DFT results

1. LaCu (Pnma), (001) surface, ending in LaCu over LaCu: DFT-r2SCAN direction-averaged surface stress (tensile positive) 1.2 N/m
2. Fe$_{2}$NiGa (110) surface (F-43m), top layer Fe$_{2}$NiGa, then Fe$_{2}$NiGa: DFT-r2SCAN direction-averaged surface stress (tensile positive) 2.3 N/m
3. Fe3Co (I4/mmm), (101) surface, ending in half a plane of Fe over Fe, Fe and Co: DFT-r2SCAN direction-averaged surface stress (tensile positive) 1.6 N/m
4. YbS$_{2}$ (10-2) surface (P-1), top layer 7 S, then S: DFT-r2SCAN direction-averaged surface stress (tensile positive) 1.6 N/m
5. Ca$_{3}$Zn$_{8}$ (010) surface (Immm), top layer Ca$_{3}$Zn$_{8}$, then Ca$_{3}$Zn$_{8}$: DFT-r2SCAN direction-averaged surface stress (tensile positive) 0.2 N/m
6. YCu$_{2}$O$_{4}$ (110) surface (C2/c), top layer a half layer of Cu, then YO: DFT-r2SCAN direction-averaged surface stress (tensile positive) 0.3 N/m
7. La$_{3}$RuSi$_{3}$ (20-1) surface (C2/m), top layer La, then La and La: DFT-r2SCAN direction-averaged surface stress (tensile positive) 1.3 N/m
8. pyrite-type platinum pernitride (100) surface, top layer N, then Pt: DFT-r2SCAN direction-averaged surface stress (tensile positive) 0.5 N/m
9. ZrGeSb (001) surface (P4/nmm), top layer Sb, then Zr: DFT-r2SCAN direction-averaged surface stress (tensile positive) 0.3 N/m
10. Ti$_{4}$C$_{3}$O (0001) surface (R-3m), top layer a half layer of O, then Ti: DFT-r2SCAN direction-averaged surface stress (tensile positive) 0.7 N/m
11. Ni2MnGa (Fm-3m), (100) surface, ending in half a plane of MnGa over 2 Ni: DFT-r2SCAN direction-averaged surface stress (tensile positive) 3.3 N/m
12. Sc$_{3}$Rh$_{4}$Zn (10-11) surface (R-3m), top layer a half layer of Zn, then Rh: DFT-r2SCAN direction-averaged surface stress (tensile positive) 1.5 N/m